Simulation summary

[scalar-relativistic r2SCAN] isolated neutral Mg–Pb diatomic system, lowest unrestricted SCF solution located (remark: spin-contaminated, so the true ground state's may differ): net number of unpaired electrons at 0.8 Å = 0.00, net number of unpaired electrons at 0.9 Å = 0.00